DFT results

When the (100) surface of YGe (Pnma) (15.8 Å film) is calculated with PBEsol, the work function is 2.45 eV.